Simulation summary

monoclinic Cs$_{12}$FH$_{11}$S$_6$Se$_4$Te [Pm] was studied in r²SCAN+rVV10, where its volumetric mass density equals 3.92 g cm⁻³, its decomposition energy ΔE$_d$ (compound minus competing phases) equals 25 meV/atom and its energy of cohesion equals 2.95 eV atom⁻¹.
Within DFT (LDA), MgZrCu4 [F-43m] is found to have a volumetric mass density of 7.53 g cm⁻³ and a total DOS at the Fermi energy of 0.37 per eV per atom.
Within r²SCAN+U+rVV10, trigonal Cu$_{23}$O$_{12}$ [P$\bar{3}$m1] is found to have a volumetric mass density of 6.11 g cm⁻³, a decomposition energy ΔE$_d$ (compound minus competing phases) of 33 meV/atom and a total DOS at the Fermi energy of 0.30 per eV per atom.
CsK2Pd4Sn2 [Fmm2] was studied in r²SCAN+rVV10, where its volumetric mass density equals 4.54 g cm⁻³, its decomposition energy ΔE$_d$ (compound minus competing phases) equals 56 meV/atom, its energy of cohesion equals 3.36 eV atom⁻¹ and its total DOS at the Fermi energy equals 0.48 per eV per atom.
Within r²SCAN+rVV10, hexagonal actinium iodide [P$\bar{6}$] is found to have a volumetric mass density of 5.35 g cm⁻³, a decomposition energy ΔE$_d$ (compound minus competing phases) of 40 meV/atom and an energy of cohesion of 3.85 eV atom⁻¹.
Sm$_2$MnScO$_6$ [P2$_1$/c] was studied in r²SCAN+U, where its volumetric mass density equals 6.77 g cm⁻³ and its decomposition energy ΔE$_d$ (compound minus competing phases) equals 28 meV/atom.
Within DFT (r2SCAN), hexagonal As$_3$KSc$_4$Te$_2$ [P6$_3$/mmc] is found to have a volumetric mass density of 4.71 g cm⁻³, a decomposition energy ΔE$_d$ (compound minus competing phases) of 46 meV/atom, an energy of cohesion of 4.52 eV atom⁻¹ and a total DOS at the Fermi energy of 0.13 per eV per atom.
Within DFT (r2SCAN), Pt3GaSb [P4/nmm] is found to have a volumetric mass density of 14.57 g cm⁻³, a decomposition energy ΔE$_d$ (compound minus competing phases) of 115 meV/atom, an energy of cohesion of 4.87 eV atom⁻¹ and a total DOS at the Fermi energy of 0.23 per eV per atom.
Sm4Re3Al5 [P21/m] (no spin) was studied in DFT (r2SCAN), where its volumetric mass density equals 8.96 g cm⁻³ and its total DOS at the Fermi energy equals 0.66 per eV per atom.
Within DFT (r2SCAN), orthorhombic O$_6$Pt$_3$Zn [Cmmm] is found to have a volumetric mass density of 11.06 g cm⁻³, a decomposition energy ΔE$_d$ (compound minus competing phases) of -33 meV/atom and an energy of cohesion of 4.41 eV atom⁻¹.
tetragonal Al$_2$BCa$_2$Ru$_2$Sr [P4/mmm] was studied in DFT (r2SCAN), where its volumetric mass density equals 3.78 g cm⁻³, its energy of cohesion equals 4.40 eV atom⁻¹ and its total DOS at the Fermi energy equals 0.618 per eV per atom.
monoclinic S$_4$SiZn$_2$ [C2] was studied in DFT (r2SCAN), where its volumetric mass density equals 3.30 g cm⁻³, its decomposition energy ΔE$_d$ (compound minus competing phases) equals 53 meV/atom and its energy of cohesion equals 3.61 eV atom⁻¹.
Y2FeGaO6 [P31m] was studied in DFT (r2SCAN), where its volumetric mass density equals 5.36 g cm⁻³, its decomposition energy ΔE$_d$ (compound minus competing phases) equals 29 meV/atom and its energy of cohesion equals 6.17 eV atom⁻¹.
trigonal Ge$_8$RuTe$_2$ [P$\bar{3}$m1] was studied in DFT (r2SCAN), where its volumetric mass density equals 5.95 g cm⁻³, its decomposition energy ΔE$_d$ (compound minus competing phases) equals 78 meV/atom, its energy of cohesion equals 3.84 eV atom⁻¹ and its total DOS at the Fermi energy equals 0.02 per eV per atom.
Within DFT (r2SCAN), orthorhombic Ni$_4$Pd$_4$ScSn$_8$Zr$_7$ [Imm2] is found to have a volumetric mass density of 7.82 g cm⁻³, a decomposition energy ΔE$_d$ (compound minus competing phases) of 19 meV/atom, an energy of cohesion of 5.16 eV atom⁻¹ and a total DOS at the Fermi energy of 0.27 per eV per atom.
Within DFT (r2SCAN), cubic La$_4$MgNi [F$\bar{4}$3m] is found to have a volumetric mass density of 5.82 g cm⁻³, a decomposition energy ΔE$_d$ (compound minus competing phases) of 1 meV/atom, an energy of cohesion of 3.85 eV atom⁻¹ and a total DOS at the Fermi energy of 0.95 per eV per atom.
Within r²SCAN+rVV10, π-tin monosulfide [P2$_1$3] is found to have a volumetric mass density of 4.99 g cm⁻³, a decomposition energy ΔE$_d$ (compound minus competing phases) of 7 meV/atom and an energy of cohesion of 3.79 eV atom⁻¹. As measured, SnS (Pnma) has a cohesive energy of 682 kJ/mol (heats of formation). As measured, SnS (herzenbergite, Pnma) has a density of 5.22 g/cm³.
Within DFT (r2SCAN), orthorhombic BaSe$_2$Zn [Pnma] is found to have a volumetric mass density of 5.29 g cm⁻³ and an energy of cohesion of 3.72 eV atom⁻¹.
Within DFT (r2SCAN), monoclinic lanthanum oxyorthosilicate [P2$_1$/c] is found to have a volumetric mass density of 5.47 g cm⁻³, a decomposition energy ΔE$_d$ (compound minus competing phases) of -35 meV/atom and an energy of cohesion of 6.93 eV atom⁻¹.
cubic In$_{26}$LiP$_{26}$W [F$\bar{4}$3m] was studied in DFT (r2SCAN), where its volumetric mass density equals 4.73 g cm⁻³, its decomposition energy ΔE$_d$ (compound minus competing phases) equals 161 meV/atom and its energy of cohesion equals 3.18 eV atom⁻¹.
Within DFT (r2SCAN), trigonal Ni$_{26}$Pt$_{50}$RuZn [P3] is found to have a volumetric mass density of 17.32 g cm⁻³, a decomposition energy ΔE$_d$ (compound minus competing phases) of 0 meV/atom, an energy of cohesion of 5.43 eV atom⁻¹ and a total DOS at the Fermi energy of 0.47 per eV per atom.
tetragonal CaCo$_2$Ru$_2$Si$_4$SrY$_2$ [P4mm] was studied in DFT (r2SCAN), where its volumetric mass density equals 4.86 g cm⁻³, its decomposition energy ΔE$_d$ (compound minus competing phases) equals 39 meV/atom, its energy of cohesion equals 5.09 eV atom⁻¹ and its total DOS at the Fermi energy equals 0.58 per eV per atom.
tetragonal C$_7$Sc$_4$Zr$_4$ [I4/mmm] was studied in DFT (r2SCAN), where its volumetric mass density equals 5.03 g cm⁻³, its decomposition energy ΔE$_d$ (compound minus competing phases) equals 65 meV/atom, its energy of cohesion equals 6.91 eV atom⁻¹ and its total DOS at the Fermi energy equals 0.16 per eV per atom.
Within DFT (r2SCAN), trigonal BCTi$_2$ [P$\bar{3}$m1] (treated as non-magnetic) is found to have a volumetric mass density of 4.60 g cm⁻³, an energy of cohesion of 6.72 eV atom⁻¹ and a total DOS at the Fermi energy of 0.46 per eV per atom.
tetragonal tungsten disilicide was studied in DFT (r2SCAN), where its volumetric mass density equals 9.90 g cm⁻³, its decomposition energy ΔE$_d$ (compound minus competing phases) equals -101 meV/atom, its energy of cohesion equals 6.08 eV atom⁻¹ and its total DOS at the Fermi energy equals 0.06 per eV per atom. Measurements on it find a density of 9.86 g/cm³.
Within DFT (r2SCAN), orthorhombic yttrium arsenate [Cmcm] is found to have a volumetric mass density of 4.36 g cm⁻³, a decomposition energy ΔE$_d$ (compound minus competing phases) of 104 meV/atom and an energy of cohesion of 5.54 eV atom⁻¹. Measurements on YAsO4 (chernovite (zircon type), I41/amd) find a density of 4.85 g/cm³.
Within DFT (r2SCAN), rhombohedral Pt$_6$SnTi [R$\bar{3}$m] is found to have a volumetric mass density of 17.68 g cm⁻³, a decomposition energy ΔE$_d$ (compound minus competing phases) of 38 meV/atom, an energy of cohesion of 5.88 eV atom⁻¹ and a total DOS at the Fermi energy of 0.19 per eV per atom.
orthorhombic Au$_3$Be$_2$Cu$_6$Zn$_4$ [Immm] was studied in DFT (r2SCAN), where its volumetric mass density equals 10.83 g cm⁻³, its decomposition energy ΔE$_d$ (compound minus competing phases) equals 38 meV/atom, its energy of cohesion equals 3.24 eV atom⁻¹ and its total DOS at the Fermi energy equals 0.22 per eV per atom.
tetragonal GeK$_2$O$_5$Ti [P4/nmm] was studied in DFT (r2SCAN), where its volumetric mass density equals 3.45 g cm⁻³, its decomposition energy ΔE$_d$ (compound minus competing phases) equals 41 meV/atom and its energy of cohesion equals 5.10 eV atom⁻¹.
Ag3S [P-31m] was studied in r²SCAN+rVV10, where its volumetric mass density equals 7.74 g cm⁻³, its decomposition energy ΔE$_d$ (compound minus competing phases) equals 81 meV/atom, its energy of cohesion equals 3.15 eV atom⁻¹ and its total DOS at the Fermi energy equals 0.05 per eV per atom.
Ta2Nb2Si2C3 [P63/mmc] was studied in DFT (r2SCAN), where its volumetric mass density equals 8.93 g cm⁻³, its decomposition energy ΔE$_d$ (compound minus competing phases) equals 136 meV/atom, its energy of cohesion equals 7.28 eV atom⁻¹ and its total DOS at the Fermi energy equals 0.40 per eV per atom.
monoclinic Al$_2$Cu$_2$S$_3$Te [C2] was studied in DFT (r2SCAN), where its volumetric mass density equals 4.14 g cm⁻³, its decomposition energy ΔE$_d$ (compound minus competing phases) equals 46 meV/atom and its energy of cohesion equals 4.05 eV atom⁻¹.